WC gives MnO in R-3m (-1.5% biaxial strain in the (0001) plane) a net magnetization of 0.00 μB per atom.